Computed values

crystal, space group, functional, electronic density of states near the Fermi level (within about 0.4 eV) [states/eV per atom]
hexagonal tantalum niobium molybdenum sulfide TaNb2MoS8, P-6m2, HSEsol, 0.429